GeV2C2Sn (space group P3m1) | MACE-MPA-0 (machine-learned potential) | softest optical mode frequency at q = 0 (negative if unstable): 60.82 cm⁻¹
BC8 Si, +1% biaxial strain in the (001) plane | EDIP (force field) | softest optical mode frequency at q = 0 (negative if unstable): 74.14 cm⁻¹
ZrBeSi (space group P6_3/mmc), +1.5% biaxial strain in the (10-10) plane | GGA-PBEsol | softest optical mode frequency at q = 0 (negative if unstable): 174.5 cm⁻¹
BaSrTi2O6 (space group P4/mmm) | PET-OMAD-S (machine-learned potential) | softest optical mode frequency at q = 0 (negative if unstable): -130.7 cm⁻¹
YScN2 (space group P3m1) | PET-MAD-S 1.6 (machine-learned potential) | softest optical mode frequency at q = 0 (negative if unstable): 86.92 cm⁻¹
InP, +2% biaxial strain in the (001) plane, other dimensions held | GGA-PBEsol | softest optical mode frequency at q = 0 (negative if unstable): 282.0 cm⁻¹
GaP, +1% biaxial strain in the (110) plane | DFT-LDA | softest optical mode frequency at q = 0 (negative if unstable): 358.0 cm⁻¹
Ag2CoAl (space group P4/mmm) | rev-vdW-DF2 | softest optical mode frequency at q = 0 (negative if unstable): 76.83 cm⁻¹
ZnHgSTe (space group Pmm2), +3% shear strain between [100] and [001] | Stillinger-Weber (force field) | softest optical mode frequency at q = 0 (negative if unstable): 83.44 cm⁻¹
lonsdaleite Ge, +1.5% biaxial strain in the (0001) plane, other dimensions held | Tersoff (force field) | softest optical mode frequency at q = 0 (negative if unstable): 108.1 cm⁻¹
PbZrO3 (space group P4mm) | SevenNet-0 (machine-learned potential) | softest optical mode frequency at q = 0 (negative if unstable): -50.49 cm⁻¹
Ti2Pt2SiGe (space group P-4m2) | PET-OMAD-S (machine-learned potential) | softest optical mode frequency at q = 0 (negative if unstable): 105.0 cm⁻¹
2H-CuGaO2 (space group P6_3/mmc), +3% biaxial strain in the (0001) plane, other dimensions held | PET-OMAD-S+D3(BJ) (machine-learned potential) | softest optical mode frequency at q = 0 (negative if unstable): 49.74 cm⁻¹
IrCuAl2 (space group P4/mmm), -2% biaxial strain in the (100) plane | PET-OMat-S (machine-learned potential) | softest optical mode frequency at q = 0 (negative if unstable): 115.8 cm⁻¹
L12 Ni3Fe (space group Pm-3m) | PET-OMat-S (machine-learned potential) | softest optical mode frequency at q = 0 (negative if unstable): 202.1 cm⁻¹
ScNbO4 (space group P-4m2) | GGA-PBEsol | softest optical mode frequency at q = 0 (negative if unstable): -139.8 cm⁻¹